DFT results

Compound & Space group & Method & Remark & Formation energy [eV atom⁻¹] \\
\hline
Na3LiH4Se4 & P1 & optB88-vdW & doubtful: it includes the strain energy of another functional's geometry & -0.6 \\
TaMo$_5$Ir$_2$ & P$\bar{4}$m2, no. 115 & MACE-MPA-0 (machine-learned potential) & - & -0.2 \\
Y$_2$Ga$_3$Al$_3$ & Pmmm, no. 47 & HSE06 hybrid DFT & - & -0.5 \\
YCu$_4$Ga & Cmmm, no. 65 & r2SCAN meta-GGA & - & -0.3 \\
TaPt$_2$S$_3$Te$_3$ & Cm, no. 8 & rVV10 & - & -0.4 \\
Ir$_2$B & P6$_3$/mmc, no. 194 & r2SCAN+SOC & - & -0.1 \\
CdAlSbSe & R3m & HSE06 hybrid DFT & - & -0.5 \\
Au2Sn & I4/mmm & r2SCAN meta-GGA & - & 0.0 \\
HfPbGe2O8 & Pmmm & r2SCAN meta-GGA & - & -2.0 \\
Ba$_5$Ca$_3$Cd$_2$ & P1, no. 1 & r2SCAN meta-GGA & - & -0.1 \\
Pd$_3$Ni$_3$GeSi$_2$ & P$\bar{6}$, no. 174 & DFT (PBEsol) & - & -0.6 \\
Nb2PtCu & I4/mmm & HSE06 hybrid DFT & - & -0.3 \\